BaGa2Si2 in Cmcm, (100) surface, 6.4 Å film by PBEsol -> density of electronic states g(E) within roughly 0.2 eV on either side of the Fermi level 0.507 states/eV per atom
Ti6CoCu5 in C2/m, (001) surface, 6.3 Å film by LDA (remark: doubtful) -> E$_{vac}$ − E$_F$ 3.84 eV
(100) Ba$_2$ZnAsSb surface in P2$_1$/m, #11, thickness t = 14.9 Å by PBEsol -> CBM depth below vacuum 2.74 eV
IrCu in Fddd, #70 by mBEEF -> density of electronic states g(E) within roughly 0.4 eV on either side of the Fermi level 0.881 states/eV per atom
(101) Tl$_2$SeI$_4$ surface in I4/mmm, #139, thickness t = 5.9 Å by HSE06 -> theoretical direct band gap 2.371 eV
SnTe2 in R-3m by HSE06+D3(BJ) (remark: doubtful: it includes the strain energy of another functional's geometry) -> formation energy per atom -0.11 eV atom⁻¹
La8Bi2As3PTe2 in C2/m by r2SCAN -> mass density 6.566 g/cm³, nearest-neighbor distance averaged over all atoms 3.123 angstrom, lattice parameter a 15.50 angstrom, b-axis length 8.952 angstrom, c-axis length 9.058 angstrom, β (conventional cell) 124.8 deg
UNI in P4/nmm, #129, ultrathin sheet, 1L by r2SCAN+D3(BJ) -> cleaving energy 0.31 J m-2
Sc$_6$FeZn$_5$ in C2/m, #12, yttrium atom occupying a scandium lattice site (next to 1 Fe, 6 Sc and 7 Zn), 1/12 substitution by vdW-DF3-opt1 -> energy of substitution 0.29 eV
La2PTe in R-3m, neutral H interstitial, 28-atom cell, from the pure elements by r2SCAN+SOC (remark: doubtful: it includes the strain energy of another functional's geometry) -> formation enthalpy -0.16 eV
AgTl$_2$I$_3$ in R$\bar{3}$, #148, chlorine atom occupying an iodine lattice site (1-fold site), 1/18 substitution by HSEsol -> theoretical max. energy gap near E$_F$ 2.951 eV, theoretical occupied-unoccupied gap 2.951 eV
(010) PtPd$_5$GeSi$_2$ surface in Amm2, #38, thickness t = 16.7 Å by PBEsol -> density of electronic states g(E) within roughly 0.2 eV on either side of the Fermi level 0.218 states/eV per atom
Pd7SnPb7 in Pm by PBEsol -> atomic volume 21.3 Å3/atom
(110) IrNiSi surface in F$\bar{4}$3m, #216, thickness t = 3.8 Å by r2SCAN -> density of electronic states g(E) within roughly 0.2 eV on either side of the Fermi level 1.151 states/eV per atom
akimotoite (MgSiO3) in R-3, Cr substituting for Mg, 1 in 8 by mBEEF (remark: doubtful: it includes the strain energy of another functional's geometry) -> energy of substitution 3.67 eV
ZrNb$_2$CrC$_4$ in R3m, #160 by PBEsol -> total magnetic moment per atom 0.19 Bohr magnetons per atom
Hf2Ti2NiPd in Pmn21 by HSE06 (remark: doubtful: it includes the strain energy of another functional's geometry) -> formation energy per atom -0.38 eV atom⁻¹
Ag2ZnAsS4 in I-4, Se substituting for As, 1 in 4 by HSE06 (remark: doubtful: it includes the strain energy of another functional's geometry) -> energy of substitution 1.17 eV
trimagnesium dinitride in Ia$\bar{3}$, #206, sodium atom occupying a magnesium lattice site, 1/24 substitution by BEEF-vdW -> theoretical max. energy gap near E$_F$ 1.539 eV, theoretical occupied-unoccupied gap 0.000 eV; vs experiment: undoped Mg3N2 (anti-bixbyite, Ia-3): band gap = 2.8 eV
Se2PtS6 in C2/m by r2SCAN+D3(BJ) -> atomic volume 20.7 Å3/atom
Ga6AlSb7 in Cm, Pb substituting for Ga (site 2 of 6), 1 in 18 by MACE-MPA-0 (machine-learned potential) -> energy of substitution 0.81 eV
Be$_2$SnSiP$_4$ in I$\bar{4}$, #82 by r2SCAN -> direction-averaged hole mass m$_h$ (harmonic mean) 0.271 m_0
zinc orthosilicate in P$\bar{3}$m1, #164 by r2SCAN -> lattice parameter a 5.963 angstrom, c-axis length 4.852 angstrom
Fe3Co2 in I4/mmm by HISS -> density of electronic states g(E) within roughly 0.2 eV on either side of the Fermi level 0.178 states/eV per atom, spin polarization near the Fermi level 14.48 %, highest spin magnetic moment among all atomic sites 3.335 Bohr magnetons
MgTa2N4 in Cmcm by DD-r2SCANH -> theoretical max. energy gap near E$_F$ 1.268 eV, theoretical occupied-unoccupied gap 1.268 eV
stannite Cu$_2$CdGeTe$_4$, titanium atom occupying a cadmium lattice site, 1/5 substitution by PBEsol (remark: doubtful) -> net μ$_{spin}$ per cell 0.500 Bohr magnetons, highest spin magnetic moment among all atomic sites 0.417 Bohr magnetons
Zn$_5$STe$_4$ in Cm, #8, indium atom occupying a zinc lattice site (next to 4 Te), 1/25 substitution by r2SCAN (remark: doubtful) -> energy of substitution 1.46 eV
Rb2ZrCl4Br2 in C2/m, (010) surface, 3.6 Å film by PBEsol -> CBM depth below vacuum 3.47 eV
(100) Ca$_4$ZnO$_5$ surface in I4, #79, thickness t = 11.0 Å by r2SCAN+rVV10 -> VBM depth below vacuum 4.22 eV
La2Cu3Ga in Fmmm by r2SCAN -> density of electronic states g(E) within roughly 0.4 eV on either side of the Fermi level 0.789 states/eV per atom
PdCuBr$_6$ in C2/m, #12 by r2SCAN+D3(BJ) -> total magnetic moment per atom 0.12 Bohr magnetons per atom
MgZr3N in Pmmm, neutral O interstitial, 30-atom cell, from the pure elements by r2SCAN+D3(BJ)-ATM -> formation enthalpy -5.17 eV